Computed values

Cr solute at the Σ19 (116)/[1-10] symmetrical tilt grain boundary of bcc Mo, one solute atom per 0.61 nm²; r2SCAN meta-GGA (remark: not checked against measurements); free-surface segregation energy, ΔE_seg^FS, relative to substitutional solute in bulk Mo, for the lowest-energy site on either fracture surface (negative = segregation favored): -1.04 eV